r2SCAN run on cubic potassium tantalum oxide finished: ρ_calc = 7.01 g/cm3, crystal binding energy relative to isolated atoms = 6.39 eV/atom; vs expt.: density 7.013 g/cm³ (perovskite type, X-ray cell volume)
r2SCAN run on SrLaAlTiO₆ in #47 finished: ρ_calc = 5.79 g/cm3, energy above the convex hull of competing phases = 18 meV atom⁻¹, crystal binding energy relative to isolated atoms = 6.61 eV/atom